Simulation summary

compound	symmetry	system	functional	result
ordered Hf0.5Zr0.5Co2Si	P-6m2, No. 187	-	DFT (r2SCAN)	E_f -0.50 eV atom⁻¹
PaSn	Immm, No. 71	-	hybrid DFT (HSE06)	theoretical bandgap energy 0.00 eV
La2PdS5	P21/c	-	r2SCAN+rVV10	cell volume per atom 21.8 Å³/atom
ScFe3C	Pm-3m, No. 221	-	DFT (r2SCAN)	crystal density 6.21 g/cm³; energy relative to competing phases 243 meV per atom; cohesive energy 5.13 eV atom⁻¹; total density of states (TDOS) at EF 0.68 per eV per atom
NiGaO3	P-1	-	r2SCAN+U	theoretical minimum direct energy gap 0.91 eV
Zr3CO4	P-3m1, No. 164	-	r2SCAN+rVV10	E_f -3.03 eV atom⁻¹
Ni4CoGeO8	F-43m, No. 216	-	hybrid DFT (HSE06)	theoretical bandgap energy 1.49 eV
SrP2Se6	P21	-	DFT (r2SCAN)	cell volume per atom 28.4 Å³/atom
Pt2Au2IrO5	C2/m, No. 12	-	DFT (r2SCAN)	magnetization M 0.01 μ_B/atom
YCoO3	Pnma	-	r2SCAN+U	magnetization M 0.00 μ_B/atom
Co2O3	R-3c	-	DFT (r2SCAN)	cell volume per atom 8.4 Å³/atom
ordered Hf0.5Ti2.5N2	C2/m, No. 12	-	PBEsol+DMFT at 600 K with a fixed double counting	proportion of states on the magnetic ions at the poorer edge of the DMFT band gap, defined as 0 if the gap is absent or set by a broad band 0.00 %
Ga2AlB3	P-3, No. 147	-	DFT (r2SCAN)	crystal density 4.53 g/cm³; energy relative to competing phases 164 meV per atom; total density of states (TDOS) at EF 0.20 per eV per atom
Ir3SbO8	Immm	-	DFT (r2SCAN)	E_f -1.06 eV atom⁻¹
TaGaC	Ama2	-	DFT (r2SCAN)	magnetization M 0.00 μ_B/atom
ordered Nb3Mn3ZnGe0.5Si1.5	P-6, No. 174	(11-20) surface	DFT (r2SCAN)	surface energy γ 2.32 J m⁻²